First-principles data

According to harmonic transition-state theory on r²SCAN+rVV10//rev-vdW-DF2, O3(ads) → O2(ads) + O(ads) on Rh(111) at an O precoverage of 9.9 nm⁻² (1.01 nm² cell) (remark: the same calculation in rev-vdW-DF2 missed its lab check on clean surfaces' barriers; the saddle has no imaginary mode on a rigid slab; the layer rearranges into a higher form than its reference, and a lower one may exist; the search may have missed a lower arrangement of the layer; the slab's lower magnetic state isn't used) has a base-10 logarithm of the reaction probability per incident gas molecule at 300 °C, if not blocked by the layer of 0.0.

According to harmonic transition-state theory on optB88-vdW//rev-vdW-DF2, the reaction RuCp2* → Ru(cyclo[CCHCHCHCH])(Cp)* + H* on Ru(0001) precovered with 7.5 H per nm² (1.59 nm² cell) (remark: the same calculation in rev-vdW-DF2 missed its lab check on clean surfaces' barriers; any barrier to entering the layer is left out; may be too fast, as any rise to the separated fragments isn't counted) has a base-10 logarithm of the reaction probability per incident gas molecule at 300 °C, if not blocked by the layer of 0.0.

At the harmonic transition-state theory on optB88-vdW//rev-vdW-DF2 level, the reaction AlH3(N(CH3)3)* → AlH3* + N(CH3)3* on Ir(111) precovered with 11.6 F per nm² (1.03 nm² cell) (remark: the same calculation in rev-vdW-DF2 missed its lab check on clean surfaces' barriers; only an estimate, as no saddle converged; may be too fast, as any rise to the separated fragments isn't counted) shows a base-10 logarithm of the reaction probability per incident gas molecule at 300 °C, if not blocked by the layer of 0.0.

At the harmonic transition-state theory on RPBE//rev-vdW-DF2 level, the fragmentation of surface-bound Al(CH3)3 into Al(CH3)2 and CH3 adsorbates on Al-terminated θ-CuAl2(001) after preadsorption of 4.1 × 10¹⁴ CH3/cm² (1.46 nm² cell) (remark: the saddle has no imaginary mode on a rigid slab; the surface itself rearranges; may be too fast, as any rise to the separated fragments isn't counted) shows a base-10 logarithm of the reaction probability per incident gas molecule at 300 °C, if not blocked by the layer of -12.0.

According to harmonic transition-state theory on RPBE//rev-vdW-DF2, the reaction SiH3Cl* → SiH2Cl* + H* on Si-terminated CoSi2(111) precovered with 5.4 SiCl per nm² (1.12 nm² cell) (remark: any barrier to entering the layer is left out; DFT didn't follow the whole path) has a base-10 logarithm of the reaction probability per incident gas molecule at 300 °C, if not blocked by the layer of -13.3.

At the harmonic transition-state theory on RPBE//rev-vdW-DF2 level, MoOCl4(ads) → MoOCl3(ads) + Cl(ads) on Mo(110) at a C2H5 precoverage of 3.6 nm⁻² (1.12 nm² cell) (remark: the layer rearranges into a higher form than its reference, and a lower one may exist; may be too fast, as any rise to the separated fragments isn't counted) shows a base-10 logarithm of the reaction probability per incident gas molecule at 300 °C, if not blocked by the layer of 0.0.

At the harmonic transition-state theory on RPBE//rev-vdW-DF2 level, the reaction Mo(N(CH3)2)4* → Mo(CH3NCH2)(N(CH3)2)3* + H* on Si-terminated tetragonal MoSi2(112) precovered with 15.7 Si per nm² (1.65 nm² cell) (remark: the barrier may be too high, as the path starts above the reactants' lowest state; the layer rearranges into a lower form than its reference; the search may have missed a lower arrangement of the layer; the layer is metastable; may be too fast, as any rise to the separated fragments isn't counted) shows a log₁₀ of the surface reaction probability per collision from the gas phase at 300 °C of -17.3.

According to harmonic transition-state theory on rev-vdW-DF2, the reaction SiH3Cl* → SiH3* + Cl* on Si-terminated C54-TiSi2(111) precovered with 10.3 Cl per nm² (1.36 nm² cell) (remark: this method missed its lab check on clean surfaces' barriers; the layer has a lower arrangement that the search missed; the barrier may be too high, as the path starts above the reactants' lowest state; the surface itself rearranges; counts from the reactant's rearranged layer; the top may be too high, as its layer is in a higher form than the reactant's; may include a further rebuilding of the surface) has a base-10 logarithm of the reaction probability per incident gas molecule at 300 °C, if not blocked by the layer of -22.4.

According to harmonic transition-state theory on RPBE//rev-vdW-DF2, the reaction Al(C2H5)3* → Al(C2H5)2* + C2H5* on Al/Ni-terminated NiAl(110) precovered with 4.3 CO per nm² (0.94 nm² cell) (remark: may be too fast, as any rise to the separated fragments isn't counted) has a base-10 logarithm of the reaction probability per incident gas molecule at 300 °C, if not blocked by the layer of -14.4.

At the harmonic transition-state theory on rev-vdW-DF2 level, the reaction AlH3(N(CH3)3)* → AlH2(N(CH3)3)* + H* on Al-terminated RuAl(100) precovered with 22.3 Ru per nm² (1.07 nm² cell) (remark: this method missed its lab check on clean surfaces' barriers; the layer is metastable; may be too fast, as any rise to the separated fragments isn't counted) shows a log₁₀ of the surface reaction probability per collision from the gas phase at 300 °C of 0.0.